Computed values

gaseous RuMeF3, name: trifluoro(methyl)ruthenium | ωB97X-D3(BJ) (remark: a ground state's spin is unsure) | r(Ru-C): 2.002 angstrom | minimum Ru–F distance between central atom and ligand: 1.841 angstrom | longest Ru(center)–F(ligand) distance: 1.846 angstrom | smallest C–Ru–F bond angle: 94 deg | maximum C-Ru-F angle: 97 deg | minimum F-Ru-F angle: 98 deg
transition state of the gas-phase protolysis Ru(CH3)Cp(CO)2 + HCl → RuCpCl(CO)2 + CH4, S = 0 pathway, step 1 of 2 | ωB97X-D3(BJ) | r_Ru–C (bond cleaved in the reaction): 2.30 angstrom | Ru-C Mayer bond order (bond broken by the reaction): 0.60 | r_H–Cl (bond cleaved in the reaction): 1.77 angstrom | H-Cl Mayer bond order (bond broken by the reaction): 0.42 | Ru–Cl separation for the bond created by the reaction: 3.36 angstrom | Mayer bond order of the Ru–Cl bond formed in the reaction: 0.11
the product complex of the gas-phase protolysis Ru(EtCp)2 + N2H4 → Ru(NH2NH)(EtCp) + EtCpH, singlet; EtCpH: 1-ethylcyclopentadiene | ωB97X-D3(BJ) | r_Ru–C (bond cleaved in the reaction): 2.13 angstrom | Ru-C Mayer bond order (bond broken by the reaction): 1.41 | r_H–N (bond cleaved in the reaction): 2.46 angstrom | H-N Mayer bond order (bond broken by the reaction): 0.00 | Ru–N separation for the bond created by the reaction: 2.05 angstrom | Mayer bond order of the Ru–N bond formed in the reaction: 1.24
gaseous RuMeCl3, name: trichloro(methyl)ruthenium | ωB97X-D3(BJ) (remark: a ground state's spin is unsure) | r(Ru-C): 1.978 angstrom | ruthenium–chlorine distance (centre to ligand): 2.173 angstrom | C-Ru-Cl bond angle: 105 deg | θ(Cl–Ru–Cl): 113 deg
gas-phase reaction Ru(C2H5)Cp(CO)2 + Si(NH2)4 → Ru(NHSi(NH2)3)Cp(CO)2 + C2H6, second reactant: a molecular model of an amino group; surface modeled: silicon nitride | ωB97X-D3(BJ) | d(Ru-C) for the reacting bond of reactant 1: 2.13 angstrom | Ru–C Mayer bond order in the first reactant (reacting bond): 0.91 | Ru partial charge in the first reactant (Hirshfeld scheme): 0.33 e | length of the hydrogen–nitrogen bond that reacts in the second reactant: 1.01 angstrom | Mayer bond order of the reacting H-N bond in the second reactant: 0.95
the gas-phase ligand exchange RuCp2 + AlH3 → RuHCp + AlH2Cp | ωB97X-D3(BJ) | d(Ru-C) for the reacting bond of reactant 1: 2.17 angstrom | Ru–C Mayer bond order in the first reactant (reacting bond): 2.44 | Ru partial charge in the first reactant (Hirshfeld scheme): 0.30 e | length of the aluminum–hydrogen bond that reacts in the second reactant: 1.59 angstrom | Mayer bond order of the reacting Al-H bond in the second reactant: 0.95 | Hirshfeld partial charge on the Al atom of the second reactant: 0.49 e
transition state of the gas-phase reaction Ru(EtCp)(dmpd) + Si(NH2)4 → Ru(NHSi(NH2)3)(EtCp) + Hdmpd, singlet path; second reactant: a molecular model of an amino group; surface modeled: silicon nitride; Hdmpd: 2,4-dimethyl-1,3-pentadiene, dmpd: 2,4-dimethylpentadienyl | ωB97X-D3(BJ) | breaking ruthenium–carbon bond distance: 2.11 angstrom | Mayer bond order of the breaking Ru–C bond: 1.93 | breaking hydrogen–nitrogen bond distance: 1.39 angstrom | Mayer bond order of the breaking H–N bond: 0.34 | incipient Ru–N bond distance: 2.09 angstrom | Mayer's bond order for the nascent ruthenium-nitrogen bond: 0.52
gaseous RuMeCl⁻, quartet, anion of: chloro(methyl)ruthenium | ωB97X-D3(BJ) | r(Ru-C): 2.136 angstrom | r(Ru-Cl): 2.356 angstrom | C-Ru-Cl bond angle: 177 deg
the transition state of the gas-phase protolysis Ru(C2H5)Cp(CO)2 + HCOOH → Ru(HCOO)Cp(CO)2 + C2H6, singlet path, step 1 of 2 | ωB97X-D3(BJ) | r_Ru–C (bond cleaved in the reaction): 2.34 angstrom | Ru-C Mayer bond order (bond broken by the reaction): 0.54 | r_H–O (bond cleaved in the reaction): 1.52 angstrom | H-O Mayer bond order (bond broken by the reaction): 0.26 | Ru–O separation for the bond created by the reaction: 3.07 angstrom | Mayer bond order of the Ru–O bond formed in the reaction: 0.04